Simulation summary

r2SCAN+rVV10 with HSE06 band edges predicts that P42/mnm NiF2(101) on R-3 CaMgC2O6(10-11) has a ΔEv (film relative to the substrate) of 0.165 eV and a ΔEc (film relative to the substrate) of -1.04 eV.
r2SCAN+rVV10 with HSE06 band edges predicts that a GeTe (11-20) (R3m)/CuGaS2 (110) (I-42d) junction has a ΔEv (film relative to the substrate) of 0.782 eV and a ΔEc (film relative to the substrate) of -0.696 eV.
r2SCAN+rVV10 with HSE06 band edges gives a Sb2S3 (100) (Pnma)/HfSe2 (0001) (P-3m1) junction a ΔEv (film relative to the substrate) of 0.0646 eV and a ΔEc (film relative to the substrate) of 0.851 eV.
r2SCAN+rVV10 with HSE06 band edges gives an InAs (111)A (F-43m)/Bi2GeTe4 (0001) (R-3m) junction a ΔEv (film relative to the substrate) of 0.116 eV and a ΔEc (film relative to the substrate) of 0.0636 eV.